Computed values

compound	space group	case	method	remark	result
the reaction Si2H6* → SiH3SiH2* + H* on Ni/Si-terminated NiSi(111) precovered with 1.7 CH2CHCH2 per nm²	-	1.16 nm² cell	harmonic transition-state theory on r2SCAN+rVV10//rev-vdW-DF2	the same calculation in rev-vdW-DF2 missed its lab check on clean surfaces' barriers	log10 of the reverse rate constant in s⁻¹ at 300 °C, per site at unit coverages 0.6; log10 of the reactive uptake coefficient at 300 °C, excluding site blocking by the layer 0.0
an extra Rh atom in amorphous ZrSiO4	-	mean over cells' lowest sites	r2SCAN+rVV10 on r2SCAN geometries	not checked against measurements; a learned potential made the glass	trap level Et − Ev (+3/+2) 1.16 eV; trap level Et − Ev (+2/+1) 1.67 eV; trap level Et − Ev (+1/0) 2.85 eV; trap level Et − Ev (0/-1) 3.22 eV
amorphous In-Ga-Zn-O (In:Ga:Zn = 3:1:1)	-	O atom (bonded to 3 In and 1 Ga; 2.68 Å from the defect) at an O vacancy (charge +2; the missing O was bonded to 2 In and 1 Ga; nearest metals Ga at 1.7 Å, In at 2.1 Å, In at 2.3 Å, In at 3.2 Å and Ga at 3.3 Å)	r2SCAN	such values missed their lab check; a learned potential made the glass; the sign means little, as η is near 1	¹⁷O quadrupolar coupling constant C_Q -3.36 MHz; quadrupolar asymmetry parameter ηQ 0.90
rutile germanium oxide	P4_2/mnm	Cd_Ge, q = -2	r2SCAN	such values missed their lab check	initial-state O 1s core-level binding energy shift relative to the pristine crystal, averaged over 4 atoms at 2.1 Å from the defect center (lower value of 2 inequivalent site types at that distance) -1.85 eV; mean O 1s BE shift vs. defect-free bulk in the initial-state approximation (2 atoms 2.1 Å from the defect centre, higher-valued of 2 groups at this distance) -1.45 eV; initial-state chemical shift of the Ge 2p binding energy with respect to the defect-free host, averaged over 2 atoms located 2.9 Å from the center of the defect -0.99 eV; initial-state chemical shift of the O 1s binding energy with respect to the defect-free host, averaged over 4 atoms located 3.3 Å from the center of the defect -0.50 eV; initial-state chemical shift of the Ge 2p binding energy with respect to the defect-free host, averaged over 3 atoms located 3.4 Å from the center of the defect -0.68 eV
hydroxylated monoclinic HfO2(-111), with 2.3 terminal OH and 2.3 bridging OH per nm²	-	band of the skeletal bend at Mo bonded to five F and two O (mixed with the skeletal bend at Hf bonded to F and six O; the higher in wavenumber of 2 such; one mode per cell) at the reacting site after the step O-H* + MoF6 → O-MoF5* + HF, 1.3 nm² cell	PBEsol	not checked against measurements; other bonds also changed, which the equation doesn't show; the product may have lower forms; less sure, as it couples to atoms that were held; rough, from few k-points	in-plane infrared intensity Ix + Iy per cell 87 km/mol
SiH2Cl2* dissociating into SiHCl2* and H* on Ru/Si-terminated RuSi (CsCl type) (110) precovered with 2.1 trimethylenemethane per square nanometre	-	0.97 nm² cell, tmm: trimethylenemethane	rev-vdW-DF2	the surface itself rearranges; the layer rearranges into a higher form than its reference, and a lower one may exist	TS Si···H distance (bond cleavage) 2.84 Å; TS imaginary mode frequency with a frozen slab (absolute value) 148 1/cm; net atomic Bader charges summed over the adsorbate in the transition state -0.42 e; ΔZPE‡ (forward) -0.06 eV
aqueous-phase ligand exchange equilibrium [Bi(NH2OH)(H2O)7]³⁺ + NH2OH ⇄ [Bi(NH2OH)2(H2O)6]³⁺ + H2O	-	ligand, in any protonation state: hydroxylamine	PBE0-D3(BJ)/SMD//B3LYP-D4 with no outer waters	the same calculation in ωB97M-V/SMD missed its lab check; the method's mean absolute error on like measurements is 10.0 log units	log10 K_assoc at T = 25 °C 3.5
bare anatase TiO2(101)	-	reaction Ti* + Htfac(g) → Ti(tfac)* + H* (on O) (tfac = trifluoroacetylacetonate) at a top Ti atom (originally bonded to 5 O), 1.55 nm² cell	rev-vdW-DF2//r2SCAN+rVV10	not checked against measurements	energy of reaction for ligand uptake -1.10 eV
a shorted capacitor of polar (Pca21) Hf0.5Zr0.5O2 (001) between Mo(110) electrodes	-	8 cation planes thick, ordered alloy, bcc Mo strained to fit the film, abrupt single-domain model, polarization counted from cubic fluorite, polarized from bottom to top, with one added H atom between cation planes 7 and 8 from the bottom, one per 79 Å², neutral cell, planes counted from the interface that the polarization points away from	r2SCAN+rVV10	not checked against measurements	layer-averaged cation Bader charge (cation layer 7) 2.65 e; layer-averaged cation Bader charge (cation layer 8) 2.31 e
N2H4* + Br* → NH2NH* + HBr* on Mo(321) (6.3 Br/nm² precoverage)	-	lateral cell area: 1.11 nm²	harmonic transition-state theory on r2SCAN+rVV10//rev-vdW-DF2	the same calculation in rev-vdW-DF2 missed its lab check on clean surfaces' barriers; the layer rearranges into a higher form than its reference, and a lower one may exist	log10 of the forward rate coefficient in s⁻¹ per surface site at 200 °C, for unit coverages of the reactants -5.2; log10 of the forward rate coefficient in s⁻¹ per surface site at 300 °C, for unit coverages of the reactants -2.0; log10 of the forward rate coefficient in s⁻¹ per surface site at 400 °C, for unit coverages of the reactants 0.3; log10 of the reverse rate constant in s⁻¹ at 300 °C, per site at unit coverages 7.0
Cl2 on the bare copper (100) surface	-	coverage 0.99 per nm², reacted: split into 2 × Cl (on Cu), 1 Cl-Cl bond opened	vdW-DF2	the same calculation in r2SCAN+rVV10 missed its lab check	adsorption energy of the reacted state relative to the gas-phase molecule (negative if exothermic) -3.78 eV
C substituting for O, with extra H, close to the interface of amorphous Al2O3 with bixbyite-type In2O3(001)	-	a-Al2O3 side of interface 1, d = 0.4 Å	HISS	one site in one model; a metastable level in HSE06; the passivant doesn't stay bonded at the defect; a nearby site is lower; a lower state of another sort isn't counted; includes a wider rearrangement of the stack; an unsure charge correction; its depth differs with its charge; the same calculation in HSE06 missed its lab check	(+7/+6) charge-transition level measured from the valence-band top of bixbyite In2O3 2.47 eV
β-ZrF4(100) with one extra ZrF4 unit	-	ligand transfer F* + SiCl4 → Cl* + SiFCl3, which hands Cl to the added Zr atom (originally bonded to 6 F; already with 1 Cl in place of as many F), A = 1.54 nm² per surface cell	ωB97M-V//r2SCAN+rVV10	r2SCAN+rVV10 missed its lab check on barriers	Ea from the adsorbed state 0.79 eV; transition-state energy relative to the separated reactants 0.16 eV; activation energy of the reverse reaction, measured from the adsorbed products 0.79 eV; overall energy barrier, desorption included (largest energy rise from any state to any later state) 0.79 eV
C vacancy near the nitrided SiO2/4H-SiC interfaces on both polar faces	-	3.8 Å into the 4H-SiC from interface 1, the Si face, (0001), of 4H-SiC against nitrided SiO2, at a site bonded to 4 Si	HISS	one site in one model; the same calculation in HSE06 missed its lab check	effective correlation energy U_eff at charge state +1 0.15 eV; effective correlation energy U_eff at charge state 0 1.16 eV; effective correlation energy U_eff at charge state -1 -0.26 eV
HfZrO4 (HZO)	Pc	Sr_Hf, polar orthorhombic phase, Hf and Zr in alternate (001) planes, charge 0, atom: Sr with 8 O at 2.34 to 2.88 Å, part of the defect	r2SCAN	-	ground-state partial charge on strontium from Bader analysis 1.61 e
α-quartz silicon dioxide	-	Hf_Si-C_O pair, energetically preferred configuration in each charge state	HSE06	the pair may not be bound; the supercell may bias an open shell's anisotropy; not checked against measurements	slope of the defect formation energy versus biaxial strain in the (001) plane (tensile positive) for charge state 0 -128 meV/%; dE_f/dε for uniaxial stress ∥ [100] (ε > 0 in tension, q = 0, min. over orientations) -107 meV/%; highest slope of formation energy vs. tensile strain among defect orientations, uniaxial stress along [100], charge 0 12 meV/%
ZnInGaO4 (indium gallium zinc oxide)	R3m	Li_Zn, ordered model, q = -1, n_def = 1×10²⁰ cm⁻³, without phonon-carrier scattering	r2SCAN + T-matrix and Boltzmann transport	this method missed its lab check on dopants that give free carriers; the real, disordered material conducts heat much less well	average phonon-defect scattering rate at 1.5 THz due to the mass difference only 0.37 ns⁻¹; average phonon-defect scattering rate at 3 THz due to the mass difference only 10 ns⁻¹
interstitial H near the interface of nitrided SiO2 on Si(110)	-	z = 5.1 Å into a-SiO2 (z = 0 at interface 2), nearest bonded atoms 1 O at q = +1 and 1 Si at q = -1	HSE06	one site in one model; this method missed its lab check	isotropic 1H hyperfine parameter at the most spin-polarized atom in charge state 0 1455.8 MHz
one Sr atom on free-standing monolayer 1H-MoSe2 with two Se vacancies, one in each face and as close as they can be	-	-	HSE06+rVV10 on r2SCAN+rVV10 geometries	the same calculation in r2SCAN+rVV10 missed its lab check	E_bind at the most favourable binding site, free-atom reference, positive when bound 3.75 eV; energy at the top of the pass-through barrier, relative to the atom far from the sheet -0.88 eV; relative energy of the deepest site (zero: adatom on pristine sheet) -2.45 eV; transition-state energy of through-layer migration, adatom on the pristine layer as reference 0.43 eV
Al2SbAs	P-4m2	interstitial Cl, an ordered alloy	r2SCAN+rVV10 with HSE06 band edges	a lower state may be missing	maximum stable charge state 1 e; lowest stable charge state -1 e
As2Se3 glass	-	reaction As-Se + NH3 → As-NH2 + H-Se of one molecule with one As-Se bond, one typical bond, r = 2.41 Å, θ(As–Se–As) = 94°, nearest neighbors of attacked As: 3 Se, of leaving Se: 2 As	r2SCAN+rVV10	a learned potential made the glass; a higher saddle may lie on the way	zero-point energy correction to the transition-state energy relative to the free gas and the empty glass -0.05 eV
second intermediate in the aqueous cleavage of the Si-H bond of Si(SiH3)3-H (a cluster model of silicon) by OH⁻	-	2 further explicit waters, etchant at 1 mol/L, associative path; at this point: with the bond broken and a new group on the center	B3LYP-D4/C-PCM	-	internuclear distance of the scissile Si–H bond to the leaving group 3.434 Å; Si–O distance to the incoming group 1.656 Å; angle subtended at the central atom by the added group and the leaving group 37 deg
the gas-phase protolysis Ta(CH3O)4(NH2) + NH3 → Ta(CH3O)3(NH2)2 + CH3OH	-	-	PW6B95-D3(BJ)//ωB97X-D3(BJ)	the same calculation in ωB97M-V missed its lab check on activation energies; the saddle lies below the separated products	298 K activation enthalpy for the singlet channel measured from the separated-reactant asymptote 22.6 kJ mol⁻¹
bixbyite yttrium(III) oxide	-	V_O-Si_Y pair, q = +1, 6-fold coordinated Y site, host Y–O bond lengths 2.25–2.33 Å	r2SCAN	-	Bader charge of one O atom 2.3 Å from the defect center -1.59 e; Bader charge of one O atom 2.5 Å from the defect center -1.59 e; Bader charge of one O atom 2.6 Å from the defect center -1.59 e; mean Bader charge on 2 O atoms at 2.8 Å from the defect centre -1.42 e; Bader charge of one Y atom 2.9 Å from the defect center 2.15 e; Bader charge of one Y atom 3.0 Å from the defect center 2.14 e
vacuum-separated ZrO2 (211) slab containing 5 cation planes and constructed from the antipolar orthorhombic structure (space group Pbca)	-	-3% biaxially strained bare slab, indexed to a 10.1 × 5.3 × 5.1 Å cell	r2SCAN+rVV10	not checked against measurements	in-plane σ_bulk parallel to the 7.10 Å cell edge at the same strain (σ > 0 in tension) -13.71 GPa; in-plane stress σ orthogonal to the 7.10 Å cell vector (bulk reference at the same strain, + tensile, − compressive) -13.99 GPa; σ12 magnitude for bulk material strained to match the film (axis 1 along the 7.10 Å cell edge, axis 2 in-plane) 1.34 GPa; surface stress component parallel to the 7.10 Å lattice vector (positive = tensile) 4.19 N/m; surface stress τ transverse to the 7.10 Å unit-cell edge (τ > 0 tensile) 8.10 N/m; magnitude of the surface shear stress along the 7.10 Å cell edge 0.81 N/m
the reactant complex of the gas-phase protolysis Nb((CH3)3CN)(N(CH3)2)3 + (CH3)2NNH2 → Nb(CH3N(CH3)NH)((CH3)3CN)(N(CH3)2)2 + HN(CH3)2	-	singlet	ωB97X-D3(BJ)	-	entropy with respect to the infinitely separated reactants (298 K, 1 bar) -195.0 J/(mol K); net charge of the first reactant fragment from Hirshfeld population analysis -0.14 e
reaction Hf(CH3)2Cp2* + H* → Hf(CH3)2(Cp)* + CpH* on Hf/N-terminated HfN(100)	-	-	harmonic transition-state theory on RPBE//rev-vdW-DF2	the saddle is only one stage's, and another may be higher; DFT didn't follow the whole path	log10 of the reverse rate constant in s⁻¹ at 300 °C, per site at unit coverages -11.4
the second intermediate in the aqueous cleavage of the Si-O bond of Si(OH)3-OSi(OSiH3)3 (a cluster model of SiO2) by HF2⁻	-	3 further explicit waters, etchant at 1 mol/L, associative path; at this point: adduct	B3LYP-D4/C-PCM	-	internuclear distance of the scissile Si–O bond to the leaving group 2.016 Å; Si–F distance to the incoming group 1.680 Å; angle subtended at the central atom by the added group and the leaving group 177 deg
CoSi2 (cobalt disilicide)	Fm-3m	F randomly substituted for Co, c = 2.9/100 per lattice site, or 9% relative to Co sites only, static ions, directional average	LDA + Kubo-Greenwood on PBEsol geometries	many defects may have changed form on relaxing; not fully relaxed	residual resistivity ρ0 70.5 micro-ohm cm; concentration-normalised residual resistivity of the defects 24 μΩ cm per % of sites
PtCoO2 (platinum cobalt oxide)	R-3m	delafossite structure, loaded in tension along [10-10] with transverse and shear stresses relaxed	r2SCAN	-	dilatation at 15% applied strain in tension 9.1 %; dilatation at 17.5% applied strain in tension 10.8 %; dilatation at 20% applied strain in tension 12.6 %; dilatation at 22.5% applied strain in tension 14.4 %; dilatation at 25% applied strain in tension 16.3 %
an extra Ag atom in phosphosilicate glass with one P to eight Si	-	charge +1, mean over cells' lowest sites	r2SCAN	this method missed its lab check; the glass is a bond-switching model	shortest Ag–X distance (X = any atom) 2.23 Å
InAs (indium(III) arsenide)	F-43m	under uniaxial tension along [211], all other stress components relaxed	r2SCAN	-	lateral strain normal to both the tensile axis and [01-1] at 1% elongation -0.2 %; lateral strain normal to both the tensile axis and [01-1] at 2.5% elongation -0.5 %; lateral strain normal to both the tensile axis and [01-1] at 5% elongation -1.0 %; lateral strain normal to both the tensile axis and [01-1] at 7.5% elongation -1.5 %; lateral strain normal to both the tensile axis and [01-1] at 10% elongation -2.2 %; lateral strain normal to both the tensile axis and [01-1] at 12.5% elongation -2.7 %